Y$_{8}$As$_{3}$I$_{8}$ (R$\bar{3}$m) by PBE → theoretical E$_{gap}$ 0.00 eV
Pb5I2F8 (R3m) by HSE06 → theoretical E$_{gap}$ 3.72 eV